Computed values

| formula | symmetry | system | method | remark | result |
|---|---|---|---|---|---|
| Li interstitial in a-HfSiO<sub>4</sub> | - | charge state q = +1, lowest-energy site per supercell, averaged over supercells | DFT (r2SCAN) | this method missed its lab check; a learned potential made the glass | first-neighbour distance of the Li atom 1.97 Å |
| SiC | P63mc | interstitial Li at the threading edge (a-type) dislocation, 4H polytype, Burgers vector 1/3⟨11-20⟩, line along [0001], glide plane (1-100), lowest core structure found, one defect per 10.1 Å of line | DFT (r2SCAN) | - | d<sub>NN</sub>(Li), bulk, q = +1 1.89 Å; Löwdin partial charge of Li in the bulk for the +1 charge state 0.79 e |